Compound & Symmetry & Theory & Result \\
\hline
rhombohedral K$_{2}$MnZr$_{3}$S$_{8}$ & R3m & r2SCAN+rVV10 shifted to the HSE06 gap & refractive index in the long-wavelength limit 2.39; optical dielectric constant 5.73; refractive index at a wavelength of 589 nm 2.69; Δn(λ → ∞) 0.339; birefringence value (Δn) at λ = 589 nm 0.576; direct absorption edge (α = 1 μm⁻¹) 1.87 eV \\
cubic BaAl$_{2}$ & Fd$\bar{3}$m & DFT (r2SCAN) & Ba-site V$_{zz}$ 0.00 ×10²¹ V/m²; Al-site V$_{zz}$ 0.93 ×10²¹ V/m²; EFG asymmetry (Al) 0.00; magnitude of e²qQ/h at the Al site 3.30 MHz; highest zero-field quadrupole resonance frequency of the Al nuclei 0.989 MHz \\
tetragonal Pd$_{4}$AuZn$_{5}$ & P4/mmm & DFT (r2SCAN) & PDOS(E$_{F}$) of palladium 4d orbitals per eV per atom of Pd 0.13; PDOS(E$_{F}$) of gold 5d orbitals per eV per atom of Au 0.079; PDOS(E$_{F}$) of zinc 3d orbitals per eV per atom of Zn 0.006 \\
cubic GdCr$_{2}$Al$_{20}$ & Fd$\bar{3}$m & DFT (r2SCAN) & n(Gd 5d) per atom summed over filled states 2.6; centre of gravity of the occupied Gd 5d states with respect to the Fermi energy -3.02 eV; n(Gd 4f) per atom summed over filled states 7.1; centre of gravity of the occupied Gd 4f states with respect to the Fermi energy -5.21 eV; n(Cr 3d) per atom summed over filled states 5.6; centre of gravity of the occupied Cr 3d states with respect to the Fermi energy -2.24 eV \\